First-principles data

| crystal | symmetry | theory | remark | theoretical band gap [eV] | observed |
|---|---|---|---|---|---|
| ThPbTl2S4 | P2/m | HSE06 | - | 1.80 | - |
| Cu2F3 | C2/c | HSE06 | - | 0.00 | - |
| ScBi2Na3S6 | C2/m | HSE06 | - | 2.56 | - |
| Hg3AsO4 | P2_1/c | r²SCAN | - | 1.09 | - |
| Zn3B7O13Cl | F-43c | HSE06 | - | 6.82 | - |
| NaTaN2 | R-3m | HSE06 | - | 2.25 | - |
| CsFe3Se2O6F6 | P-3m1 | HSE06 | - | 3.73 | - |
| YRh4Ge6 | I-42m | r²SCAN | - | 0.00 | - |
| Sn2InLa9 | P4/mmm | r²SCAN | - | 0.00 | - |
| Remeika phase Sn13Rh4Ca3 | - | r²SCAN | - | 0.00 | band gap 0 eV (ternary stannide, a metal, no gap) |
| Li3ScTi2Se6 | C2/m | r²SCAN | - | 0.00 | - |
| GaV2 | I4/mmm | r²SCAN | - | 0.00 | - |
| MnMg2SrSe4 | Cmcm | HSE06 | - | 2.78 | - |
| Mn3IBr7 | Cm | HSE06 | - | 0.00 | - |
| Sn2Ni2NbSc | Pmn2_1 | HSE06 | - | 0.52 | - |
| CaTlNaF6 | P4_2nm | r²SCAN | - | 4.40 | - |
| Nd2(C3H2O6)3·6H2O | R32 | HSE06 | 4f levels left out | 5.84 | - |
| Ni2BaSbAs | P4/nmm | r²SCAN | - | 0.00 | - |
| Zr2YF11 | Ibam | HSE06 | - | 8.20 | - |
| In3Se | Imma | r2SCAN+rVV10 | - | 0.00 | - |
| SnNp2Cs2Se6 | C2/m | HSE06 | - | 1.40 | - |
| NiCl6F2 | C2/m | r2SCAN+U+rVV10 | - | 0.00 | - |
| Pt14PdRu | P4/mmm | HSE06 | - | 0.00 | - |
| KPb2CrBr8 | P2/m | HSE06 | - | 2.30 | - |